First-principles data

Within r2SCAN+D3(BJ), monoclinic Hf₂TiSe₆ in C2/m is found to have a frequency of the highest optical mode at Γ in the computed cell of 268.7 cm⁻¹.